r2SCAN run on CaSeO4 (I41/a), (112) surface, ending in O over O, O and O finished: height of occupied surface states above the valence-band maximum (VBM) = 0.47 eV, azimuthally averaged tensile surface stress = 1.3 N/m